Task: estimate the r²SCAN+rVV10 result for Re adatom on free-standing graphene with a H-passivated six-atom pore (one ring missing), one H on each of the 6 rim atoms (remark: not checked against measurements; a trap on the path costs more to leave; assumes that the spin changes freely).
Answer: barrier to pass through the sheet from where it lands 0.61 eV

Q: What does r²SCAN+rVV10 give for a C atom (bonded to 3 F and C; one of 2 alike) of intact adsorbed hexafluoroacetylacetone (enol) on bare TiN(100) (coverage 0.86 per nm²) (remark: at best metastable, as a reacted form is lower)?
A: The shortest bond length C-F is 1.35 Å, the longest bond length C-F is 1.37 Å, the bond length C-C is 1.50 Å and the height above the adsorbate-free surface's top heavy atom is 3.1 Å.

Q: What does r²SCAN-D4//ωB97X-D3(BJ) give for the gas-phase negative-ion formation process SiH + e⁻ → H + Si⁻ (remark: not checked against measurements)?
A: The thermochemical threshold energy at 0 K is 1.48 eV.

Task: estimate the rev-vdW-DF2 + harmonic transition-state theory result for N diffusion into the Mo(111) surface (N areal density 1.9 nm⁻², initial state: most stable surface site, final state: most stable subsurface site no deeper than 2.15 Å).
Answer: log10 of the rate constant in s⁻¹ (200 °C) -19.1, log10 of the rate constant in s⁻¹ (300 °C) -13.6 and log10 of the rate constant in s⁻¹ (400 °C) -9.6

Q: What does ωB97M-V//ωB97X-D3(BJ) give for the reaction SnH3(OH)(g) + e⁻ → SnH3⁻(g) + OH(g) (remark: not checked against measurements)?
A: The thermochemical threshold energy at 0 K is 1.96 eV.

Task: estimate the ωB97M-V//ωB97X-D3(BJ) result for dissociative ionization of gas-phase SiFCl2Br by electron impact to give SiFCl2⁺ + Br + 2e⁻ (remark: not checked against measurements).
Answer: thermochemical threshold energy at 0 K 12.08 eV

Q: What does HSE06 hybrid DFT give for a regular Hf-O bond near the interface of amorphous HfO2 on amorphous InGa3Zn2O8 (3.0 Å into the amorphous HfO2 from interface 1, total charge 0, reaction: Hf-O + H2O → Hf-OH + H-O) (remark: one path at one site in one model; an end point may not be fully relaxed; may include a change elsewhere in the stack; the path dips below its start; the reactants have a lower arrangement; not checked against measurements)?
A: The energy of the initial state relative to the neutral site alone and H2O in the gas is 0.32 eV.

Q: What does LDA on r²SCAN+rVV10 geometries give for a free-standing Hf0.5Zr0.5O2 slab (parent phase: monoclinic P21/c, orientation: (-101), cation layers: 8) (ordering: alternating Hf/Zr planes, cell: 1×2, adsorbates: none) (remark: not checked against measurements)?
A: The surface energy (mean of both faces) is 1.58 J/m², the energy relative to the bulk monoclinic (P21/c) phase is 431.2 meV per cation and the magnitude of the difference between its faces' vacuum levels is 0.00 eV.

Q: What does r²SCAN+rVV10 give for the band of the O-H stretch of hydrogen-bonded OH bonded to two Al and Hf (the lower in wavenumber of 2 such; one mode per cell) at the reacting site after the step O-HfCl3* + H2O → O-HfCl2(OH)* + HCl (earlier: HfCl4 binds at O-H and loses Cl as HCl) on hydroxylated α-Al2O3(0001) slab bearing 15.3 bridging OH per square nanometer of surface (1.4 nm² surface cell) (remark: such values missed their lab check in r2SCAN+rVV10; the product may have lower forms; rough for a hydrogen-bonded group)?
A: The anharmonic wavenumber (Morse estimate) is 3151 cm-1.

Task: estimate the a collision-limit estimate on PBE0-D3(BJ) result for the gas-phase reaction ZrCl3(OPh) → ZrCl3 + OPh (remark: not checked against measurements).
Answer: log10 of an upper bound on the high-pressure rate constant in s⁻¹ (200 °C) -26.0, log10 of an upper bound on the high-pressure rate constant in s⁻¹ (300 °C) -18.2 and log10 of an upper bound on the high-pressure rate constant in s⁻¹ (400 °C) -12.8

Q: What does r²SCAN with HSE06 band edges give for the Mn_Zn defect in B4 ZnO (remark: less sure for a partly filled d or f shell; a charge may not be stable; an unsure finite-size correction; the host's gap may be too narrow; this method missed its lab check)?
A: The transition level above valence band (+3/+2) is 0.15 eV and the transition level below conduction band (+3/+2) is 2.39 eV.

Task: estimate the optB88-vdW//rev-vdW-DF2 result for the reaction CH2CH2CHC* → CHCH2CHC* + H* on Ir(211) (remark: the same calculation in rev-vdW-DF2 missed its lab check).
Answer: activation barrier from the adsorbed reactant 0.41 eV

Q: What does RPBE//rev-vdW-DF2 give for the reaction Ti(C2H5)CpCl2* → Ti(C2H4)CpCl2* + H* on Al-terminated Al3Ti(110) (remark: this method puts whole depositions too far uphill; a bond is so stretched that an adsorbate may be little more than its pieces)?
A: The reaction energy (each species adsorbed separately) is 0.65 eV.

Q: What does binary-encounter-Bethe (BEB) theory on Hartree-Fock orbitals with an ωB97M-V threshold give for gaseous GeH2(NCMe) (name: (acetonitrile)dihydridogermanium) (remark: not checked against measurements)?
A: The peak total electron-impact ionization cross section is 11.0 Å² and the electron energy at the peak of the ionization cross section is 63 eV.

Q: What does r2SCAN meta-GGA give for the Si_Hf-H_i complex in monoclinic HfO2 (No. 14) (lowest formation energy configuration for each q) (remark: not checked against measurements)?
A: The lowest principal value of the elastic dipole (positive if it expands the crystal) (charge +1, Fermi level at the valence band top) is -3.5 eV, the middle principal value of the elastic dipole (positive if it expands the crystal) (charge +1, Fermi level at the valence band top) is 6.3 eV and the highest principal value of the elastic dipole (positive if it expands the crystal) (charge +1, Fermi level at the valence band top) is 12.3 eV.

Q: What does DFT-LDA give for an SnS-type monolayer of GeS (at +4% biaxial strain, relaxed from a polar start) (remark: not checked against measurements)?
A: The 2D stress along the armchair axis (positive if tensile) is 1.77 N/m and the 2D stress along the zigzag axis (positive if tensile) is 2.83 N/m.

Task: estimate the PBE0-D3(BJ)//ωB97X-D3(BJ) result for the gas-phase ligand exchange Ir(acac)(CO)2 + Al(CH3)2Cl → IrCl(CO)2 + Al(acac)(CH3)2 (acac: acetylacetonate) (remark: not checked against measurements).
Answer: transition-state enthalpy at 298 K (relative to the separated reactants, singlet path, step 1 of 2) -44.6 kJ/mol

Q: What does r2SCAN meta-GGA give for w-Al0.75Sc0.25N:Y with Y at 8.33% of cation sites ((0001) growth plane, +3% biaxial strain, disorder represented by a single quasi-random Al32Sc12Y4N48 supercell) (remark: the same calculation in HSE06 missed its lab check)?
A: The calculated band gap (counting any defect levels) is 3.14 eV.

Task: estimate the r²SCAN+rVV10 result for polar orthorhombic Hf0.5Zr0.5O2 (space group 29) with a cation-site Si fraction of 6.25% (lattice-matched to the polar phase's (111) plane under 0% biaxial strain, own minimum-energy orientation, cation disorder from a single Hf15Zr15Si2O64 SQS) (remark: not checked against measurements).
Answer: energy relative to the polar Pca21 film 0.0 meV per formula unit

Q: What does r²SCAN on r²SCAN+rVV10 geometries give for a surface Ni atom (bonded to 6 Al and 4 Ni, and to S of the adsorbate; level with the adsorbate-free surface's top heavy atom) beside intact adsorbed EtSH on clean NiAl(110) surface (areal coverage of 1.08 per square nanometer)?
A: The Bader charge of Ni (ground state) is -1.22 e and the Bader charge of Ni (with the core hole, counting its charge) is -0.48 e.

Q: What does r2SCAN meta-GGA give for a Zn atom (bonded to 4 O; 3.76 Å from the defect) at interstitial H (charge +1; as a hydroxyl; nearest metals Ga at 2.4 Å, In at 2.7 Å, Ga at 2.8 Å, Zn at 2.9 Å and In at 3.5 Å) in a-InGaZnO4 at a low density of 5.53 g/cm³ (remark: such values missed their lab check; a learned potential made the glass)?
A: The quadrupole coupling C_Q of ⁶⁷Zn is -24.6 MHz and the field-gradient asymmetry η is 0.60.

Q: What does scalar-relativistic ωB97M-V give for an isolated N⁰–Sn⁰ atom pair (lowest-lying state found, central collision (b = 0), energy in the centre-of-mass frame) (remark: not checked against measurements)?
A: The distance of closest approach (at 1000 eV) is 0.4486 Å and the distance of closest approach (at 3000 eV) is 0.2871 Å.

Q: What does a collision-limit estimate on PBE0-D3(BJ) give for the gas-phase reaction AlMe2(NHEt) → AlMe2 + NHEt (remark: not checked against measurements)?
A: The log10 of an upper bound on the high-pressure rate constant in s⁻¹ (200 °C) is -25.7, the log10 of an upper bound on the high-pressure rate constant in s⁻¹ (300 °C) is -17.9 and the log10 of an upper bound on the high-pressure rate constant in s⁻¹ (400 °C) is -12.4.

Task: estimate the r2SCAN meta-GGA result for the antiphase domain boundary on (110) in gallium arsenide GaAs (No. 216) (after shear displacement parallel to the boundary plane, starting from the ideal structure) (remark: not checked against measurements).
Answer: fault energy 489 mJ/m²

Q: What does CCSD(T)//ωB97X-D3(BJ) give for the gas-phase dissociative ionization e⁻ + AlMe(OEt) → AlMe⁺ + OEt + 2 e⁻ (remark: not checked against measurements; a structure keeps a stray imaginary mode)?
A: The thermochemical threshold energy at 0 K is 11.22 eV.

Task: estimate the r²SCAN+rVV10//rev-vdW-DF2 result for MoOCl3 (No. 14) (remark: not checked against measurements; has imaginary modes; open d shells are described poorly without a U).
Answer: harmonic enthalpy of formation at 298 K (from solid Mo and O2 gas at 1 bar and Cl2 gas at 1 bar) -1.402 eV/atom

Q: What does RPBE on r²SCAN geometries give for sodium interstitial in amorphous Ta2N (seeded in the largest open-volume sites and relaxed, site-averaged) (remark: the same calculation in r2SCAN missed its lab check; a learned potential made the glass; the glass settled further at some sites; a lower path may be missing; single hops understate the barrier to diffusion)?
A: The barrier of the easiest single hop is 2.36 eV and the solution energy at the easiest hop's saddle (against bulk Na) is 3.94 eV.

Task: estimate the r2SCAN meta-GGA result for rhodium interstitial in amorphous Al2O3 (charge state q = +3, lowest-energy site per supercell, averaged over supercells) (remark: a learned potential made the glass).
Answer: Bader charge of Rh 1.29 e and net spin moment 0 μB

Q: What does HSE06 on r²SCAN+rVV10 geometries give for a free-standing (100) film of 8 cation layers cut from tetragonal (P42/nmc) ZrO2 (indexed on a 3.6 × 3.6 × 5.2 Å cell, with 3 × (O replaced by NH) on each face per 37 Å² cell) (remark: this method missed its lab check; it may have no barrier to the lower form; sensitive to the arrangement of H; only metastable; the k-mesh can miss a band edge)?
A: The ionisation energy (from the bulk band edge, face with the higher vacuum level) is 6.30 eV and the ionisation energy (from the bulk band edge, face with the lower vacuum level) is 6.22 eV.

Task: estimate the CCSD(T)//ωB97X-D3(BJ) result for the gas-phase dissociation Ru(MeCp) → Ru + MeCp (remark: not checked against measurements; some of this molecule's thresholds have a large triples correction; an atom's spin-orbit lowering may be too small).
Answer: bond dissociation energy at 0 K 3.40 eV

Q: What does r²SCAN+rVV10 give for Mg-Ge co-doped wurtzite AlN with 8.33% Mg and 8.33% Ge on the cation sites (cell and ions relaxed to zero stress, single Al40Mg4Ge4N48 SQS cell)?
A: The longitudinal sound speed along c at open circuit is 10.51 km/s.

Task: estimate the r²SCAN + SOC + Boltzmann transport with a constant mean free path result for TaPd2 intermetallic (No. 71) (crystal structure from r²SCAN, cell edges a, b, c in order of increasing length) (remark: not checked against measurements).
Answer: transverse orbital magnetoresistance Δρ/ρ (averaged over three axes, with field times mean free path at 100 T nm) 0.36 %, transverse orbital magnetoresistance Δρ/ρ (averaged over three axes, with field times mean free path at 1000 T nm) 16 %, longitudinal orbital magnetoresistance Δρ/ρ (averaged over three axes, with field times mean free path at 100 T nm) 0.33 % and longitudinal orbital magnetoresistance Δρ/ρ (averaged over three axes, with field times mean free path at 1000 T nm) 12 %